Calculated properties

Q: What does HSE06 on r2SCAN geometries give for an O atom (bonded to 1 In, 1 Ga and 2 Zn; 3.69 Å from the defect) at interstitial H (charge +1; as a hydroxyl; nearest metals Ga at 2.5 Å, Ga at 2.5 Å, In at 2.8 Å, In at 2.8 Å and Ga at 3.2 Å) in amorphous InGaZnO4 (remark: such values missed their lab check; a learned potential made the glass; includes a lasting rearrangement of the glass)?
A: The quadrupole coupling C_Q of ¹⁷O is 2.35 MHz.

Q: What does HSE06 on r2SCAN geometries give for an O atom (bonded to 2 Ga and 1 Zn; 3.11 Å from the defect) at an O vacancy holding one H (charge +1; as H on metal; the missing O was bonded to 1 In and 2 Ga; nearest metals Ga at 1.7 Å, In at 2.7 Å, Ga at 2.9 Å, Ga at 3.0 Å and Zn at 3.1 Å) in a-InGaZnO (In:Ga:Zn = 1:2:1) (remark: such values missed their lab check; a learned potential made the glass)?
A: The quadrupole coupling C_Q of ¹⁷O is -4.99 MHz.

Q: What does DFT (r2SCAN) give for an O atom (bonded to 2 In and 1 Zn; 3.59 Å from the defect) at an O vacancy with one H 2.3 Å away (charge -1; as H on metal; the missing O was bonded to 3 In; the metals nearest to the vacant site are In at 1.5 Å, In at 1.9 Å, In at 2.3 Å, In at 3.1 Å and In at 3.5 Å) in a-InGaZnO (In:Ga:Zn = 10:1:1) (remark: such values missed their lab check; a learned potential made the glass; it may ionize in a larger cell; metals trap two of the electrons, and in HSE06 such forms are almost never as stable as charge +1)?
A: The quadrupole coupling C_Q of ¹⁷O is 4.02 MHz and the field-gradient asymmetry η is 0.70.

Task: estimate the HSE06 on r2SCAN geometries result for an O atom (neighbours Ga at 1.89 Å (which has 4 O), In at 2.16 Å (4 O), In at 2.30 Å (5 O), In at 2.39 Å (5 O); 2.77 Å from the defect) at interstitial H (charge -1; as H on metal; nearest metals Zn at 1.6 Å, In at 2.0 Å, In at 3.3 Å, In at 3.3 Å and Zn at 3.4 Å) in amorphous In-Ga-Zn oxide (In:Ga:Zn = 5:1:6) (remark: such values missed their lab check; a learned potential made the glass; usually not the lowest form at this charge).
Answer: quadrupole coupling C_Q of ¹⁷O -3.84 MHz and field-gradient asymmetry η 0.78

Task: estimate the HSE06 on r2SCAN geometries result for an O atom (bonded to 1 In, 1 Ga and 1 Zn; 2.69 Å from the defect) at an O vacancy (charge +2; the missing O was bonded to 3 In and 1 Zn; nearest metals In at 2.3 Å, In at 2.3 Å, In at 2.4 Å, Zn at 2.8 Å and Zn at 3.3 Å) in amorphous In-Ga-Zn oxide (In:Ga:Zn = 2:1:3) (remark: such values missed their lab check; a learned potential made the glass).
Answer: quadrupole coupling C_Q of ¹⁷O 5.60 MHz

Q: What does LAK on r2SCAN geometries give for an O atom (bonded to 4 In; 3.44 Å from the defect) at an O vacancy (charge 0; the missing O was bonded to 3 In and 2 Zn; nearest metals In at 1.5 Å, In at 2.3 Å, In at 2.4 Å, Zn at 2.4 Å and Zn at 2.5 Å) in a-InGaZnO (In:Ga:Zn = 4:1:1) (remark: such values missed their lab check; a learned potential made the glass)?
A: The quadrupole coupling C_Q of ¹⁷O is 2.22 MHz.

Q: What does DFT (r2SCAN) give for an O atom (bonded to 2 In and 2 Zn; 2.92 Å from the defect) at an O vacancy (charge +2; the missing O was bonded to 1 In, 2 Ga and 1 Zn; nearest metals In at 2.1 Å, Zn at 2.3 Å, Ga at 2.4 Å, Ga at 2.4 Å and In at 2.8 Å) in amorphous In-Ga-Zn oxide (In:Ga:Zn = 1:3:2) (remark: such values missed their lab check; a learned potential made the glass)?
A: The quadrupole coupling C_Q of ¹⁷O is -1.59 MHz and the field-gradient asymmetry η is 0.34.

Task: estimate the LAK on r2SCAN geometries result for an O atom (bonded to 2 Ga and 1 Zn; to 2 Ga and 2 Zn without the defect; 3.72 Å from the defect) at an O vacancy (charge +2; the missing O was bonded to 2 Ga and 1 Zn; nearest metals Zn at 2.4 Å, Ga at 2.5 Å, Ga at 2.8 Å, Ga at 2.9 Å and Zn at 3.3 Å) in amorphous Ga-Zn-O with Ga:Zn = 2:1 (remark: such values missed their lab check; a learned potential made the glass; the sign means little, as η is near 1).
Answer: quadrupole coupling C_Q of ¹⁷O -6.09 MHz